wurtzite BN, (11-20)-plane biaxial strain: +0.8% by GFN1-xTB (tight binding) -> m_h* (harmonic average over directions) 0.982 m_0, E(ε) − E(0) 2.340 meV per atom, mean biaxial stress (tension positive) 7.878 GPa
beta-SiC, -1% uniaxial deformation along [001] by GFN1-xTB (tight binding) -> m_h* (harmonic average over directions) 0.726 m_0, E(ε) − E(0) 0.860 meV per atom, uniaxial normal stress (compression negative) -2.430 GPa [measured: unstrained SiC (3C, F-43m): hole mass 0.45 m_e]
zincblende CdTe, (001)-plane biaxial strain: +1.2% by GGA-PBEsol -> m_h* (harmonic average over directions) 0.128 m_0, G_VRH 14.10 GPa, E_Hill 37.85 GPa, E(ε) − E(0) 1.110 meV per atom, mean biaxial stress (tension positive) 0.464 GPa [measured: unstrained CdTe (F-43m): hole mass 0.72 m_e, shear modulus 14.2 GPa; unstrained CdTe (zincblende, F-43m): Young's modulus 37 GPa]
Ca3NSb (Pm-3m), +1.6% uniaxial strain along [001], other dimensions held by DFT-LDA (remark: doubtful: the gap is so narrow that the bands may be inverted) -> m_h* (harmonic average over directions) 0.121 m_0
ZnGeN2 (R-3m, #166) by vdW-DF-C09 -> m_h* (harmonic average over directions) 0.613 m_0
tetragonal ZrO2, +1% uniaxial deformation along [110] by mBJ (remark: doubtful) -> m_h* (harmonic average over directions) 1.605 m_0
GaAl2P3 (I-4m2, #119) by GGA-PBEsol -> m_h* (harmonic average over directions) 0.296 m_0
rocksalt CsF by GLLB-SC -> m_h* (harmonic average over directions) 1.932 m_0
hexagonal Li3P (P63/mmc), +2% biaxial strain in the (11-20) plane, other dimensions held by DFT-LDA -> m_h* (harmonic average over directions) 0.589 m_0
3C-GaP, P = 1 GPa by MS2 -> m_h* (harmonic average over directions) 0.236 m_0 [measured: GaP (F-43m) at ambient pressure: hole mass 0.5 m_e (mean value)]
fluorite CdF2 (Fm-3m, #225) by PBEsol+D3(BJ) -> m_h* (harmonic average over directions) 2.789 m_0
ordered Rb0.25Li0.75I (Pm-3m, #221) by DFT-LDA -> m_h* (harmonic average over directions) 0.706 m_0
CdZnTe2 (P-4m2) by GGA-PBE -> m_h* (harmonic average over directions) 0.150 m_0
KLiTe (P4/nmm, #129), P = 4 GPa by rev-vdW-DF2 (remark: doubtful) -> m_h* (harmonic average over directions) 0.693 m_0
cubic ZnSe, (001)-plane biaxial strain: +2.25% by GGA-PBE -> m_h* (harmonic average over directions) 0.223 m_0, E(ε) − E(0) 5.284 meV per atom, mean biaxial stress (tension positive) 1.549 GPa [measured: unstrained ZnSe (zincblende, F-43m): hole mass 0.6 m_e]
zincblende GaAs, (111)-plane biaxial strain: -4.5% by GGA-PBEsol -> m_h* (harmonic average over directions) 0.093 m_0, G_VRH 44.60 GPa, E_Hill 115.4 GPa, E(ε) − E(0) 52.59 meV per atom, mean biaxial stress (tension positive) -8.576 GPa [measured: unstrained GaAs (F-43m): hole mass 0.48 m_e (density-of-states); unstrained GaAs (zincblende, F-43m): shear modulus 48.8 GPa (isotropic polycrystal average), Young's modulus 120 GPa]
rocksalt MgO, -1.6% uniaxial deformation along [001] by PBE+D3 -> m_h* (harmonic average over directions) 0.873 m_0
tetragonal PbTiO3 by WC -> m_h* (harmonic average over directions) 0.480 m_0
cassiterite (SnO2), P = 4 GPa by DFT-LDA -> m_h* (harmonic average over directions) 1.362 m_0
cubic BAs, (001)-plane biaxial strain: -1.5% by GFN1-xTB (tight binding) -> m_h* (harmonic average over directions) 0.201 m_0, E(ε) − E(0) 6.135 meV per atom, mean biaxial stress (tension positive) -5.130 GPa
ordered Na0.25Li0.75I (Pm-3m, #221) by PBE+D3 (remark: doubtful) -> m_h* (harmonic average over directions) 0.697 m_0
ordered Ga0.5Al0.5N (P3m1, #156) by GLLB-SC -> m_h* (harmonic average over directions) 0.920 m_0
NaTlO2 (R-3m, #166) by r²SCAN -> m_h* (harmonic average over directions) 1.143 m_0
α-GeTe (R3m, #160) by revPBE -> m_h* (harmonic average over directions) 0.224 m_0 [measured: hole mass 0.3 m_e (2e+20 carriers per cm³, density-of-states)]